DFT results

DFT-r2SCAN gives Sc6Ge2SiTe3 in C2/m a formation energy per atom of -1.15 eV per atom.